Simulation summary

[r2SCAN+U+rVV10] Tl3Fe2Cl9 (thallium iron chloride) in #164: largest atomic magnetic moment = 3.96 Bohr magnetons, Js = 0.00 T, energy of the lowest non-ferromagnetic order relative to the ferromagnetic state = -75.8 meV per magnetic atom
[r²SCAN] intermetallic CaNi2Pb in #99 (remark: the magnetic order is undecided): total magnetic moment per atom = 0.30 Bohr magnetons per atom
[r²SCAN] TlMn2AsTe in #107: V/N = 26.4 Å³/atom
[HSE] ZnBe2N2 (zinc beryllium nitride) in #119: calculated minimum direct energy gap = 3.60 eV
[diffusion Monte Carlo on cohesion (with LDA's fixed nodes, against r2SCAN)] sodium diselenide in #194: DMC correction to the cohesive energy = 0.06 eV/atom
[r²SCAN] intermetallic Li2AuSn2 in #141: V/N = 20.7 Å³/atom
[r2SCAN+U] Sr2FeTcO6 (strontium iron technetium oxide) in #87: V/N = 12.1 Å³/atom
[HSE] BaCsAsP6 in #1: calculated VBM–CBM gap = 2.37 eV
[r2SCAN+rVV10] Ni3Si2Te4 in R-3m: V/N = 19.5 Å³/atom
[r2SCAN+U] WMoF6 (tungsten molybdenum fluoride) in #14: heat of formation = -2.64 eV/atom
[GGA-PBE] RuVSe (ruthenium vanadium selenide) in #216: largest atomic magnetic moment = 1.05 Bohr magnetons, Js = 0.23 T, Fermi-level spin polarization magnitude = 94 %, energy of the lowest non-ferromagnetic order relative to the ferromagnetic state = 56 meV per magnetic atom
[r²SCAN] Li2CaMo2N4 (lithium calcium molybdenum nitride) in #166: heat of formation = -0.92 eV/atom
[r2SCAN+U] CrWF6 in P312: largest atomic magnetic moment = 2.37 Bohr magnetons, Js = 0.00 T, energy of the lowest non-ferromagnetic order relative to the ferromagnetic state = -12 meV per magnetic atom
[r2SCAN+U+rVV10] Na3YMn2O6 in P-1: total magnetic moment per atom = 0.00 Bohr magnetons per atom
[HSE] RaCd2As2 (radium cadmium arsenide) in #139: heat of formation = -0.66 eV/atom
[r2SCAN+rVV10] EuIBr in Pnma: largest atomic magnetic moment = 6.92 Bohr magnetons, Js = 0.85 T, energy of the lowest non-ferromagnetic order relative to the ferromagnetic state = 2 meV per magnetic atom
[r2SCAN+rVV10] CsAuHg in Cmcm: V/N = 35.3 Å³/atom
[RPBE] Na3BiCdO5 (sodium bismuth cadmium oxide) in #2, compare: mixture: GGA-RPBE atomic volume = 14.21 Å³/atom, ΔEf (RPBE) = -1.193 eV/atom
[r2SCAN+rVV10] monoclinic ferroelectric tin thiohypodiphosphate: theoretical density = 3.50 g/cm³, energy relative to competing phases = -26 meV atom⁻¹, cohesion energy = 3.68 eV/atom [experiment: density = 3.56 g/cm³]
[HSE] UHfN2 (uranium hafnium nitride) in #166: V/N = 13.0 Å³/atom
[r²SCAN] CuMgVO4 (copper magnesium vanadium oxide) in #63: G = 53.8 GPa, elastic modulus = 142 GPa
[GGA-PBE] hafnium carbodiimide in #136: total magnetic moment per atom = 0.00 Bohr magnetons per atom
[HSE] PbHgF3 (lead mercury fluoride) in #164: V/N = 19.4 Å³/atom
[HSE] KTaS3 (potassium tantalum sulfide) in #62: calculated minimum direct energy gap = 1.64 eV